Y2PdGa (Fm-3m, cubic), (110) surface, 12.4 Å thick by optB88-vdW (remark: doubtful: it includes the strain energy of another functional's geometry) => surface energy 1.13 J/m²
Rb2K2HgP2 (R-3m, rhombohedral), As atom occupying a P lattice site, 1/8 substitution by r²SCAN => substitution energy -0.26 eV